DFT results

Within LDA on r²SCAN+rVV10 geometries, an orthorhombic (Pca2_1) Hf0.5Zr0.5O2(001) ferroelectric capacitor with N-terminated TiN(111) electrodes at zero bias (8 cation layers thick, ordered alloy, rock-salt TiN strained to match the film, abrupt interfaces, single domain, polarization referenced to cubic fluorite, 1/2 extra O per outermost cation at the top interface, polarization pointing toward that interface) (remark: not checked against measurements; an electrode reconstructed; an electrode reconstructed in the reference capacitor) is found to have a Δ(E_CBM − E_F) at the top interface relative to the stoichiometric termination of -1.49 eV. Within PBEsol on r²SCAN+rVV10 geometries, a polar orthorhombic Hf0.5Zr0.5O2(111) thin film (space group Pca2_1) with rhodium (111) top and bottom electrodes shorted together (6 cation planes thick, ordered alloy, fcc Rh strained to fit the film, abrupt single-domain model, polarization counted from cubic fluorite, with 1/2 N added for each outermost cation at its top interface, polarized toward the top interface) (remark: not checked against measurements) is found to have a Δ(E_CBM − E_F) at the top interface relative to the stoichiometric termination of 0.14 eV. Within RPBE on r²SCAN+rVV10 geometries, a shorted capacitor of polar (Pca21) Hf0.5Zr0.5O2 (001) between W(110) electrodes (8 cation planes thick, ordered alloy, bcc W strained to fit the film, abrupt single-domain model, polarization counted from cubic fluorite, with Hf in place of all the outermost cations at its top interface, polarized away from the top interface) (remark: not checked against measurements) is found to have a Δ(E_CBM − E_F) at the top interface relative to the stoichiometric termination of -0.07 eV. Within RPBE on r²SCAN+rVV10 geometries, an orthorhombic (Pca2_1) Hf0.5Zr0.5O2(001) ferroelectric capacitor with Ta-terminated TaN(111) electrodes at zero bias (8 cation planes thick, ordered alloy, rock-salt TaN strained to fit the film, abrupt single-domain model, polarization counted from cubic fluorite, with 1 O removed for each outermost cation at its top interface, polarized away from the top interface) (remark: not checked against measurements; an electrode reconstructed in the reference capacitor) is found to have a Δ(E_CBM − E_F) at the top interface relative to the stoichiometric termination of 0.46 eV. Within r²SCAN+rVV10, an orthorhombic (Pca2_1) Hf0.5Zr0.5O2(001) ferroelectric capacitor with O-terminated RuO2(100) electrodes at zero bias (8 cation planes thick, ordered alloy, rutile RuO2 strained to fit the film, abrupt single-domain model, polarization counted from cubic fluorite, with 1/2 N added for each outermost cation at its top interface, polarized away from the top interface) (remark: not checked against measurements; sensitive to spin; sensitive to spin in the reference capacitor; the reference film became distorted at an interface) is found to have a Δ(E_CBM − E_F) at the top interface relative to the stoichiometric termination of -0.33 eV. Within TASK on r²SCAN+rVV10 geometries, a shorted capacitor of polar (Pca21) Hf0.5Zr0.5O2 (001) between Si-ended CoSi2(001) electrodes (8 cation planes thick, ordered alloy, fluorite-type CoSi2 strained to fit the film, abrupt single-domain model, polarization counted from cubic fluorite, with 1/2 O removed and 1/2 N added for each outermost cation at its top interface, polarized toward the top interface) (remark: not checked against measurements; the electrode is strained by up to 5.1%) is found to have a Δ(E_CBM − E_F) at the top interface relative to the stoichiometric termination of 0.55 eV. Within TASK on r²SCAN+rVV10 geometries, a ferroelectric o-phase (Pca21) Hf0.5Zr0.5O2 (111) layer between two grounded Ru (0001) contacts (6 cation planes thick, ordered alloy, hcp Ru strained to fit the film, abrupt single-domain model, polarization counted from cubic fluorite, with Mo in place of all the outermost cations and 1 O added for each outermost cation at its top interface, polarized toward the top interface) (remark: not checked against measurements; rough, as the potential in the film isn't linear; the film became distorted at an interface) is found to have a Δ(E_CBM − E_F) at the top interface relative to the stoichiometric termination of 0.41 eV.